compound & space group & system & method & remark & result \\
\hline
Sr–Re pair (neutral atoms, isolated) & - & collision: head-on, energy: CM frame, electronic state: lowest found & scalar-relativistic ωB97M-V & not checked against measurements & classical turning point at 300 eV 0.943 angstrom; classical turning point at 1000 eV 0.699 angstrom; classical turning point at 3000 eV 0.515 angstrom \\
O-vacancy defect near the interface of an amorphous HfO$_{2}$ film on amorphous SiO$_{2}$ & - & 1.5 Å into the amorphous SiO2 from interface 1, total charge +1, reaction: H in the O vacancy → the vacancy + H on a nearby anion & HISS & one path at one site in one model; may include a change elsewhere in the stack; not checked against measurements & forward activation energy 2.74 eV; backward barrier 0.52 eV; reaction energy 2.22 eV \\
polar orthorhombic Pca21 phase of ZrO$_{2}$ in which yttrium replaces 6.25% of the cations, filling consecutive cation planes normal to c one at a time, and 1.56% of the oxygen atoms are removed for charge balance & - & mechanically free, Zr$_{30}$Y$_{2}$O$_{63}$ cell, monodomain, long axis as 1, polarization as 3, sign of P taken from the fluorite reference & r²SCAN & not checked against measurements & d$_{33}$ 0.1 pm/V; d$_{31}$ -0.9 pm/V; d$_{32}$ -4.2 pm/V; d$_{15}$ -1.8 pm/V; d$_{24}$ 13.9 pm/V; effective piezoelectric coefficient d33,f of a clamped film along c -1.54 pm/V \\
the aqueous equilibrium CH4N5⁺ ⇌ CH3N5 + H⁺ & - & ligand, in any protonation state: 5-aminotetrazolate & PBE0-D3(BJ)/SMD//B3LYP-D4 with 12 explicit outer waters & the method's mean absolute error on like measurements is 1.6 log units; a structure keeps a stray imaginary mode & −log₁₀ K$_{a}$ (T = 25 °C) 0.0 \\
Nb$_{2}$SnC MAX phase & P6$_{3}$/mmc & - & r2SCAN + Boltzmann transport & this method missed its lab check & a-axis electron mean free path at 295 K, ρλ/ρ$_{ph}$ 6.95 nm; EMFP at 295 K, ∥ c (ρλ product / phonon-limited resistivity) 5.97 nm; current-weighted electron MFP along a at 295 K 7.33 nm; current-weighted electron MFP along c at 295 K 6.51 nm \\
adsorbed CHCHCHCH(CH)O on Mo(111) & - & - & RPBE//rev-vdW-DF2 & the same calculation in rev-vdW-DF2 missed its lab check & formation energy E$_{f}$ with respect to gaseous CH$_{4}$, H$_{2}$O and H$_{2}$ 5.93 eV \\
cassiterite (SnO$_{2}$) & - & Ag on the Sn site, lowest formation energy configuration for each q & HSE06 & the supercell may bias an open shell's anisotropy; not checked against measurements & defect level E(+1/0) − E$_{v}$, hydrostatic strain with ΔV/V₀ = -1.5% 0.934 eV; defect level E(+1/0) − E$_{v}$, hydrostatic strain with ΔV/V₀ = +1.5% 0.839 eV; CTL (+1/0) referenced to the valence band edge, -2% in-plane biaxial strain on (001) 0.914 eV; CTL (+1/0) referenced to the valence band edge, +2% in-plane biaxial strain on (001) 0.716 eV; ε(+1/0) − E$_{VBM}$ under [100] uniaxial stress at -1% strain 0.893 eV; ε(+1/0) − E$_{VBM}$ under [100] uniaxial stress at +1% strain 0.884 eV \\
S at the Ir(111)/TaN(0001) coincidence interface with Ta-terminated WC-type TaN & - & on the most loosely packed Ir site, 1.02 nm²/solute, 16:13 matched surface cells, rotated 13.9°, TaN strained by 2.7%/2.7% & r²SCAN & not checked against measurements; an idealized interface, with no sites tried inside the TaN & impurity segregation energy with respect to the substitutional position in bulk Ir (negative = attractive) -0.96 eV \\
Si(100)-(2×1) slab fully H-capped at the dimers, one H per dimer atom & - & etch step H2O2(g) → H2O (near the surface, with no covalent bond to it) + O (on the site's own Si and its neighbour Si), with the surface's Si-Si (the named bond) parted (the first reaction of H2O2 near the Si-Si dimer bond of (*O)(*Si)(*SiH)SiH; O inserted in one of its back bonds), 1.18 nm² slab cell & HSE06-D3(BJ)//r2SCAN+rVV10 with a ωB97M-V cluster correction & not checked against measurements & E$_{ads}$ before reaction (negative = bound) -0.33 eV; ΔE$_{rxn}$ (separated reactants → product) -5.93 eV \\
initially bare TiN(100), after adsorbing 8.4 Cl per nm² & - & removal of one surface atom as TiCl4(g), 0.71 nm² cell & rev-vdW-DF2//r2SCAN+rVV10 & not checked against measurements; an upper bound & minimum removal energy over the sites sampled, any ligands coming from the surface 3.14 eV \\
γ′-Cu$_{3}$Al & - & top-surface normal (011), J in the surface plane, J ⊥ [100], single crystal, p = 0, b > a setting & r2SCAN + a Boltzmann size-effect model & not checked against measurements; its bulk resistivity comes from a calculation that missed its lab check & 295 K resistivity of a square nanowire, 5 nm × 5 nm cross-section 24.4 μΩ·cm; 295 K resistivity of a square nanowire, 10 nm × 10 nm cross-section 14.8 μΩ·cm; 295 K resistivity of a square nanowire, 20 nm × 20 nm cross-section 9.91 μΩ·cm \\
amorphous phase of InGaZnO$_{4}$ (3 K/ps quench) & - & In atom (bonded to 6 O at 2.11 to 2.39 Å), quenched sample no. 3, free of defects & HSE06 on r2SCAN geometries & such values missed their lab check, which had only other elements; a learned potential made the glass; the sign means little, as η is near 1 & ¹¹⁵In NQCC (C_Q) 212 MHz \\
pristine ($\bar{1}$11) facet of m-HfO$_{2}$ & - & surface Hf atom (bonded to 6 O, and to O of the adsorbate; 1.3 Å below the adsorbate-free surface's top heavy atom) beside intact adsorbed MeOH, surface concentration Γ = 0.76 nm⁻² & r2SCAN+rVV10 & - & smallest bond length d(Hf–O) 2.09 angstrom; largest bond length d(Hf–O) 2.21 angstrom; Hf–O bond length to the adsorbate 2.22 angstrom \\
ZrO$_{2}$ with the monoclinic P21/c structure and 6.25% cationic substitution by Si & - & ε$_{xx}$ = ε$_{yy}$ = -2% referred to the polar phase's (001) plane, this phase's own lowest-energy orientation, one SQS realization, Zr$_{30}$Si$_{2}$O$_{64}$ & r2SCAN+rVV10 & the monoclinic phase is strongly distorted & monoclinic angle 100 °; unit-cell volume per cation site 34.44 Å^3; mean in-plane stress (tensile positive) -5.5 GPa \\
niobium arsenide (NbAs) & I4$_{1}$md & freestanding 1.77 nm thick membrane with (001) surface orientation, made, 12 atomic planes, different top and bottom terminations (top: Nb), ordered array of 8.3 O adatoms per nm² on the upper surface, at 300 K, current flow in the better-conducting in-plane ⟨100⟩ direction & r²SCAN & not checked against measurements & width-normalized ballistic conductance at ΔE$_{F}$ = -0.2 eV 6.56 G₀/nm; width-normalized ballistic conductance at ΔE$_{F}$ = -0.1 eV 6.12 G₀/nm; width-normalized ballistic conductance at ΔE$_{F}$ = +0.1 eV 4.81 G₀/nm; width-normalized ballistic conductance at ΔE$_{F}$ = +0.2 eV 4.90 G₀/nm \\
bond-breaking step that turns adsorbed CH$_{2}$NH$_{2}$ into adsorbed CHNH$_{2}$ plus hydrogen adatom on Al/Rh-terminated RhAl(110) & - & - & RPBE//rev-vdW-DF2 & not checked against measurements & surface reaction energy ΔE, each adsorbate in its own cell 0.01 eV \\
cyclo[C(CHCH3)CHCHCHCH] adsorbed on Ni(111) & - & - & optB88-vdW//rev-vdW-DF2 & the same calculation in rev-vdW-DF2 missed its lab check on binding energies & adsorption Gibbs free energy ΔG$_{ads}$(T, p) at T = 200 °C and p = 10 Pa, harmonic approximation -1.30 eV; adsorption Gibbs free energy ΔG$_{ads}$(T, p) at T = 300 °C and p = 10 Pa, harmonic approximation -1.00 eV; adsorption Gibbs free energy ΔG$_{ads}$(T, p) at T = 400 °C and p = 10 Pa, harmonic approximation -0.71 eV \\
single Ni_Si defect 4.4 Å beneath the Si-terminated t-WSi$_{2}$(112) surface & - & - & BEEF-vdW on rescaled rev-vdW-DF2 geometries & the same calculation in rev-vdW-DF2 missed its lab check on pure metals & substitutional formation energy referenced to ferromagnetic solid Ni and to solid Si 1.43 eV \\
amorphous SiO$_{2}$ surface bearing 4.1 OH groups per nm² & - & MoO2Cl2 adsorbed on a full inhibitor layer of HCOOH (bound by HCOOH + OH* → CHO2* + H2O; 4.1 per nm²), less one molecule per cell,, in-plane cell area 1.45 nm² & rev-vdW-DF2//r2SCAN+rVV10 & not checked against measurements; one patch of a glass that a learned potential made; the slab has a lower form & E$_{ads}$ of the molecule (negative = bound) -0.86 eV \\
a-Si$_{3}$N$_{4}$ with 4.3 NH$_{2}$/nm² and 4.3 NH/nm² & - & surface N atom (bonded to H and Si, and to Ta of the adsorbate; 1.1 Å below the adsorbate-free surface's top heavy atom) beside intact adsorbed TaCl5, surface concentration Γ = 0.86 nm⁻² & r2SCAN on r2SCAN+rVV10 geometries & one small patch, and a learned potential made the glass; the surface is metastable, as it has a lower form; a bond of the surface opens & ground-state q$_{Bader}$(N) -1.69 e; net Bader charge of the core-ionized nitrogen atom, core-hole charge included -1.44 e \\
substrate-free Hf$_{0.5}$Zr$_{0.5}$O$_{2}$ film 8 cation layers thick, cut parallel to the (001) plane of the monoclinic P21/c crystal & - & 2 H$_{2}$O adsorbed on each side of the slab per 27 Å² cell, alternating Hf and Zr cation planes & r2SCAN+rVV10 & not checked against measurements; sensitive to the arrangement of H & effective CN in cation plane 7, counted from the surface of higher vacuum energy 6.7; effective CN in cation plane 8, counted from the surface of higher vacuum energy 6.6 \\
gas-phase dissociative attachment (e + CH$_{2}$CHO → CH$_{2}$⁻ + HCO) & - & parent molecule: vinoxy radical & ωB97M-V//ωB97X-D3(BJ) & not checked against measurements & thermochemical threshold E$_{th}$(0 K) 3.63 eV \\
H-covered GaN(0001) & - & neutral Al atom on Ga's site, H on three top atoms in four, 1.05 nm² cell & r2SCAN+rVV10 & - & mean length of the Al atom's bonds to the host (in the top atomic layer (a covered site)) 1.91 Å; mean length of the Al atom's bonds to the host (in the top atomic layer (a threefold site)) 1.83 Å; average Al–host bond length for Al in the third atomic layer 1.89 angstrom; mean length of the Al atom's bonds to the host (in the fifth atomic layer) 1.89 Å \\
amorphous InZnO_x (In/Zn = 1/5) & - & O atom (bonded to 1 In and 3 Zn; 3.79 Å from the defect) at an O vacancy holding two H (charge 0; as two H on metals; the missing O was bonded to 1 In and 3 Zn; nearest metals Zn at 2.0 Å, Zn at 2.1 Å, In at 2.4 Å, Zn at 2.6 Å and Zn at 2.6 Å) & r²SCAN & not checked against measurements; a learned potential made the glass; with the core hole its sign may differ & O 1s binding energy shift without final-state effects, relative to the O average in the defect-free film 0.52 eV; initial-state oxygen 1s core-electron binding energy minus that of the same atom without the defect -0.03 eV \\